First-principles data

formula	symmetry	theory	nearest neighbours (Cd–Bi) [Å]	nearest neighbours (Ba–Bi) [Å]	nearest neighbours (Cs–Bi) [Å]
Cs2BaCdBi2	Pmc2_1, No. 26	r2SCAN+rVV10	3.09	3.55	3.65